Simulation summary

When Sr2LaNbO6 (space group R-3) is calculated with r²SCAN, the low-frequency dielectric constant is 61.9. In the lab, Sr(La0.5Nb0.5)O3 (alloy) shows a static permittivity of 37 (ceramic, microwave frequency).
We ran OFR2 on monoclinic Pd5PtAg2 (space group P2/m) and found that its mean atomic volume is 15.1 Å³/atom.